When the barium strontium calcium telluride BaSrCa₂Te₈ (space group P422) is calculated with GGA-PBEsol, the ΔHf is -1.1 eV per atom.

We ran GGA-PBEsol on Y2PtZn (space group P4/mmm) and found that its ΔHf is -0.8 eV per atom.

We ran r2SCAN meta-GGA on WCrOs intermetallic (space group Imma) and found that its ΔHf is 0.2 eV per atom.

When the bismuth tantalum sulfide BiTaS₄ (space group P2/m) is calculated with BEEF-vdW, the ΔHf is -0.7 eV per atom.